At the r2SCAN level, ZrTiZnAl (space group P4mm) shows a quadrupole coupling size (Ti) of 8.27 MHz, a highest NQR line (Ti) of 1.77 MHz, a field gradient Vzz (Zn) of -4.50 ×10²¹ V/m², a field gradient's asymmetry (Zn) of 0.00, a quadrupole coupling size (Zn) of 13.3 MHz and a highest NQR line (Zn) of 3.98 MHz.
At the r2SCAN level, Tb₃CuAl₃Ge₂ (space group P6̄2m) shows a quadrupole coupling size (Al) of 3.57 MHz, a highest NQR line (Al) of 0.977 MHz, a field gradient Vzz (Ge) of -10.2 ×10²¹ V/m², a field gradient's asymmetry (Ge) of 0.00, a quadrupole coupling size (Ge) of 48.2 MHz and a highest NQR line (Ge) of 8.03 MHz.
According to r2SCAN, MgAu₂In (space group Pm) has a quadrupole coupling size (In) of 122 MHz and a highest NQR line (In) of 20.4 MHz.
At the r²SCAN+rVV10 level, BaSnOS (space group Pbcm) shows a quadrupole coupling size (S) of 14.7 MHz and a highest NQR line (S) of 7.34 MHz.
According to r2SCAN, SrCuAgGe₂ (space group I4̄m2) has a quadrupole coupling size (Cu) of 0.602 MHz, a highest NQR line (Cu) of 0.301 MHz, a field gradient Vzz (Ag) of -0.26 ×10²¹ V/m², a field gradient's asymmetry (Ag) of 0.00, a field gradient Vzz (Ge) of 4.85 ×10²¹ V/m² and a field gradient's asymmetry (Ge) of 0.16.
According to r2SCAN, EuGdCuS₃ (space group Cmcm) has a quadrupole coupling size (Gd) of 98.4 MHz, a highest NQR line (Gd) of 51.7 MHz, a field gradient Vzz (Cu) of 1.10 ×10²¹ V/m², a field gradient's asymmetry (Cu) of 0.93, a quadrupole coupling size (Cu) of 5.85 MHz and a highest NQR line (Cu) of 3.32 MHz.
According to r²SCAN+rVV10, RbBe₂ScCl₈ (space group R3̄) has a quadrupole coupling size (Be) of 0.474 MHz, a highest NQR line (Be) of 0.237 MHz, a field gradient Vzz (Sc) of -0.35 ×10²¹ V/m², a field gradient's asymmetry (Sc) of 0.00, a quadrupole coupling size (Sc) of 1.86 MHz and a highest NQR line (Sc) of 0.398 MHz.
At the r2SCAN level, CaLaIr₂Ga (space group Imm2) shows a quadrupole coupling size (La) of 63.9 MHz, a highest NQR line (La) of 13.4 MHz, a field gradient Vzz (Ga) of 13.6 ×10²¹ V/m², a field gradient's asymmetry (Ga) of 0.40, a quadrupole coupling size (Ga) of 56.4 MHz and a highest NQR line (Ga) of 28.9 MHz.
At the r2SCAN level, MgCo₂Sn₄ (space group R3̄m) shows a quadrupole coupling size (Co) of 17.8 MHz and a highest NQR line (Co) of 3.81 MHz.
According to r2SCAN, CaPdAs (space group I4₁md) has a quadrupole coupling size (As) of 20.9 MHz and a highest NQR line (As) of 11.3 MHz.
According to r²SCAN+rVV10, Rb₂AgInCl₆ (space group R3̄) has a quadrupole coupling size (Cl) of 26.4 MHz and a highest NQR line (Cl) of 13.2 MHz.
At the r2SCAN level, LaScNi₂Si₂ (space group P3̄m1) shows a quadrupole coupling size (Sc) of 9.12 MHz, a highest NQR line (Sc) of 1.95 MHz, a field gradient Vzz (Ni) of 4.17 ×10²¹ V/m², a field gradient's asymmetry (Ni) of 0.00, a quadrupole coupling size (Ni) of 16.3 MHz and a highest NQR line (Ni) of 8.17 MHz.
At the r²SCAN+U level, Ni2GeO4 (space group Fd-3m) shows a quadrupole coupling size (Ge) of 0.327 MHz, a highest NQR line (Ge) of 0.055 MHz, a field gradient Vzz (O) of 10.5 ×10²¹ V/m², a field gradient's asymmetry (O) of 0.00, a quadrupole coupling size (O) of 6.50 MHz and a highest NQR line (O) of 1.95 MHz.
According to r2SCAN, Bi2MgTiO6 (space group P21/c) has a quadrupole coupling size (Mg) of 1.42 MHz, a highest NQR line (Mg) of 0.394 MHz, a field gradient Vzz (Ti) of 0.47 ×10²¹ V/m², a field gradient's asymmetry (Ti) of 0.48, a quadrupole coupling size (Ti) of 2.79 MHz and a highest NQR line (Ti) of 0.582 MHz.
According to r²SCAN+U, BaSrY₄Cu₂O₁₀ (space group Pmc2₁) has a quadrupole coupling size (Sr) of 48.7 MHz and a highest NQR line (Sr) of 7.87 MHz.
At the r2SCAN level, Li2PuAsN (space group I4/mcm) shows a quadrupole coupling size (As) of 19.9 MHz, a highest NQR line (As) of 10.4 MHz, a field gradient Vzz (N) of 1.19 ×10²¹ V/m², a field gradient's asymmetry (N) of 0.19, a quadrupole coupling size (N) of 0.588 MHz and a highest NQR line (N) of 0.469 MHz.